First-principles data

r²SCAN predicts that cubic Cu3TaTe4 (P-43m, no. 215) has a κ_L along a at 300 K (BTE, r2SCAN) of 4.37 W m⁻¹ K⁻¹, a lattice contribution to the thermal conductivity along b at 300 K (Boltzmann transport, r2SCAN meta-GGA) of 4.37 W m⁻¹ K⁻¹, a lattice thermal conductivity κ_L in the c direction at 300 K from the phonon BTE with the r2SCAN functional of 4.37 W m⁻¹ K⁻¹, a cutoff MFP giving half of the total lattice thermal conductivity at 300 K by the BTE with the r2SCAN meta-GGA of 69.0 nm, an isotope-pure κ_ph at T = 300 K, averaged over directions (BTE, r2SCAN) of 4.42 W m⁻¹ K⁻¹ and a four-phonon scattering rate of heat-carrying phonons normalized to their total rate at 300 K (Boltzmann equation, r2SCAN functional) of 8.0 %.
r²SCAN+rVV10 gives tetragonal YAgTe2 (P-421m, no. 113) a κ_L along a at 300 K (BTE, r2SCAN) of 1.13 W m⁻¹ K⁻¹, a lattice contribution to the thermal conductivity along b at 300 K (Boltzmann transport, r2SCAN meta-GGA) of 1.13 W m⁻¹ K⁻¹, a lattice thermal conductivity κ_L in the c direction at 300 K from the phonon BTE with the r2SCAN functional of 1.13 W m⁻¹ K⁻¹, a cutoff MFP giving half of the total lattice thermal conductivity at 300 K by the BTE with the r2SCAN meta-GGA of 20.2 nm, an isotope-pure κ_ph at T = 300 K, averaged over directions (BTE, r2SCAN) of 1.13 W m⁻¹ K⁻¹ and a four-phonon scattering rate of heat-carrying phonons normalized to their total rate at 300 K (Boltzmann equation, r2SCAN functional) of 13.3 %.